First-principles data

| Formula | Symmetry | Theory | Result |
|---|---|---|---|
| Ba3Fe2PtO9 | P6_3mc, #186 | r2SCAN+U | closest Fe–O contact distance 1.85 Å; closest Pt–O contact distance 1.98 Å; closest Ba–O contact distance 2.85 Å |
| Rb2NaTlCl4 | P2/m, #10 | r2SCAN+rVV10 | closest Na–Cl contact distance 2.92 Å; closest Tl–Cl contact distance 3.13 Å; closest Rb–Cl contact distance 3.16 Å |
| Ag3PdCl8 | R-3m, #166 | r2SCAN+rVV10 | closest Pd–Cl contact distance 2.33 Å; closest Ag–Cl contact distance 2.50 Å |
| CaAgGa | P-6m2, #187 | DFT-r2SCAN | closest Ag–Ga contact distance 2.66 Å; closest Ca–Ag contact distance 3.22 Å |
| Cs2TaCl6 | Fm-3m | r2SCAN+rVV10 | closest Ta–Cl contact distance 2.42 Å; closest Cs–Cl contact distance 3.61 Å |
| Ca2Ni4Ge3Si | P-4m2, #115 | DFT-r2SCAN | closest Ni–Ge contact distance 2.35 Å; closest Ni–Si contact distance 2.35 Å; closest Ca–Ni contact distance 3.09 Å |
| CaFeO(AsO4) | P2_12_12_1, #19 | r2SCAN+U | closest As–O contact distance 1.68 Å; closest Fe–O contact distance 1.87 Å; closest Ca–O contact distance 2.27 Å |
| PmF3 | I4/mmm, #139 | DFT-r2SCAN | nearest-neighbour F–F distance 2.47 Å; closest Pm–F contact distance 2.47 Å |
| Ba4Cu6F19 | I23, #197 | DFT-r2SCAN | closest Cu–F contact distance 1.91 Å; closest Ba–F contact distance 2.69 Å |
| Sr4Pd2Ag5 | P2/m, #10 | DFT-r2SCAN | nearest-neighbour Pd–Pd distance 2.67 Å; closest Pd–Ag contact distance 2.73 Å; nearest-neighbour Ag–Ag distance 2.88 Å; closest Sr–Pd contact distance 3.09 Å; closest Sr–Ag contact distance 3.22 Å |
| Sr4Zn2AlSi5 | P-6m2 | DFT-r2SCAN | closest Al–Si contact distance 2.44 Å; nearest-neighbour Si–Si distance 2.44 Å; closest Zn–Si contact distance 2.44 Å; closest Sr–Si contact distance 3.31 Å; closest Sr–Zn contact distance 3.32 Å |
| Ag2Zn4Ga5 | C2/m, #12 | DFT-r2SCAN | nearest-neighbour Zn–Zn distance 2.52 Å; nearest-neighbour Ga–Ga distance 2.63 Å; closest Zn–Ga contact distance 2.65 Å; closest Ag–Zn contact distance 2.66 Å |